Calculated properties

## periclase (MgO), Pt(Mg), charge -2, atom: Mg with 4 O at 1.98 to 2.17 Å and 1 Pt at 2.34 Å, 2.3 Å from the defect
HSE06 ΔSCF on r2SCAN geometries results
remark: such values missed their lab check, which had only other elements; the frozen core may make Mg's shifts 10 to 20% too large
Mg 2p core-level shift relative to the perfect crystal: -1.26 eV

## wurtzite GaN (space group P63mc), Al on Ga's site next to Mg on Ga's site, charge -1, atom: Mg with 4 N at 2.03 to 2.04 Å, part of the defect
PBEsol ΔSCF on r2SCAN geometries results
remark: such values missed their lab check, which had only other elements; the frozen core may make Mg's shifts 10 to 20% too large
Mg 2p core-level binding energy shift relative to substitutional Mg on the Ga site in charge state -1: 0.05 eV

## monoclinic HfO2, Mg(Hf)-In(Hf) pair, charge -1, atom: Mg with 7 O at 2.03 to 2.31 Å, part of the defect
HSE06 ΔSCF on r2SCAN geometries results
remark: such values missed their lab check, which had only other elements; the frozen core may make Mg's shifts 10 to 20% too large
Mg 2p core-level binding energy shift relative to substitutional Mg on the Hf site in charge state -2: 0.46 eV